* ordered Hf$_{0.5}$Zr$_{0.5}$CuGa [P-6m2, No. 187], ordering with P-6m2 symmetry, 25% of pairs unlike: r²SCAN+rVV10 (remark: doubtful: the cells may differ in a second way, such as a distortion that only some of them made, so their differences needn't come from the stated change) energy measured from that of the P-6m2 ordering with an unlike-pair fraction of 50% -12.39 meV per atom